First-principles data

| compound | symmetry | system | theory | remark | result |
|---|---|---|---|---|---|
| interstitial Cu atom in phosphosilicate glass with P/Si ratio 1/8 | - | q = -1, midgap Fermi level, mean over the most stable site in each supercell | PBEsol on r²SCAN geometries | not checked against measurements; the glass is a bond-switching model | solution energy (against bulk Cu) 2.78 eV; solution energy (against a free Cu atom) -1.29 eV |
| Ru atom dissolved interstitially in amorphous SiBCN with 8% H content | - | q = +3, midgap Fermi level, mean over the most stable site in each supercell | HSE06 on r²SCAN geometries | not checked against measurements; the glass is a bond-switching model; the guest binds to a flaw of the glass in some cells; the glass settled further in some cells; charge or spin leaves the guest in some cells | solution energy (against a free Ru atom) -2.34 eV |
| extra La atom in OSG (SiCOH) in which one quarter of the bridges are CH2 | - | q = +1, midgap Fermi level, mean over the most stable site in each supercell | HSE06 on r²SCAN geometries | not checked against measurements; the glass is a bond-switching model | solution energy (against a free La atom) -4.22 eV |
| TaC (tantalum carbide) | Fm-3m | Ta-site Cu (Cu_{Ta}) | optB86b-vdW on r²SCAN geometries | not checked against measurements | solution energy (against bulk Cu and bulk Ta) 4.12 eV |